Simulation summary

Formula; System; Theory; Remark; Harmonic wavenumber [cm⁻¹]; Harmonic frequency ω of the deuterated analog (D for H) [cm⁻¹]
amorphous SiO₂ surface carrying 4.1 × 10¹⁴ OH/cm²; "band of the bend of OH bonded to Si (the highest in wavenumber of 3 such; one mode per cell) at the reacting site before the step O-H* + SiMe3(OMe) → O-SiMe2(OMe)* + CH4, 1.5 nm² cell"; r2SCAN+rVV10; "such values missed their lab check in r2SCAN+rVV10; one small patch, and a learned potential made the glass"; 1080; 830